DFT results

compound, symmetry, system, functional, remark, result
AlSn2PO6, P-31c, -, r2SCAN+rVV10, -, net magnetic moment μ 0.00 μB/atom
HfPtAl, P63mc, -, DFT (r2SCAN), -, average volume per atom 17.6 A^3/atom
Cu3SnI6, P312, -, hybrid DFT (HSE06), -, "calculated smallest direct band-gap energy Eg,dir 0.32 eV"
TbErCl6, P-3, -, DFT (r2SCAN), 4f moments left out, net magnetic moment μ 0.00 μB/atom
orthorhombic LuAlO3, -, -, DFT (r2SCAN), -, "calculated smallest direct band-gap energy Eg,dir 6.77 eV"
PbHfBr6, P-31c, -, r2SCAN+rVV10, -, net magnetic moment μ 0.00 μB/atom
Ag5Zn2Fe3O10, C2, -, DFT (r2SCAN), the magnetic order is undecided, net magnetic moment μ 0.15 μB/atom
CsBi2F7, Fd-3m, spin polarisation off, DFT (r2SCAN), -, calculated density 6.03 g cm⁻³; cohesive energy 3.82 eV/atom